{"compound": "Eu4Bi2O", "space_group": "I4/mmm", "method": "r2SCAN+rVV10", "calculated VBM-to-CBM gap of the insulating spin channel [eV]": 1.15}
{"compound": "FrNi(CO3)2", "space_group": "R-3", "method": "r2SCAN+U", "calculated VBM-to-CBM gap of the insulating spin channel [eV]": 4.10}
{"compound": "PtCrTiO6", "space_group": "P42nm", "method": "r2SCAN meta-GGA", "calculated VBM-to-CBM gap of the insulating spin channel [eV]": 1.22}
{"compound": "Cs4(O2)3", "space_group": "P1", "method": "r2SCAN meta-GGA", "calculated VBM-to-CBM gap of the insulating spin channel [eV]": 3.78}
{"compound": "KReCl6", "space_group": "F-43m", "method": "r2SCAN+rVV10", "calculated VBM-to-CBM gap of the insulating spin channel [eV]": 2.01}
{"compound": "KNp2Cl8", "space_group": "P-1", "method": "r2SCAN+U", "calculated VBM-to-CBM gap of the insulating spin channel [eV]": 3.75}
{"compound": "Eu4MgTi3O12", "space_group": "P-1", "method": "r2SCAN meta-GGA", "calculated VBM-to-CBM gap of the insulating spin channel [eV]": 2.62}
{"compound": "KMnTe2", "space_group": "I-4m2", "method": "r2SCAN+rVV10", "calculated VBM-to-CBM gap of the insulating spin channel [eV]": 1.78}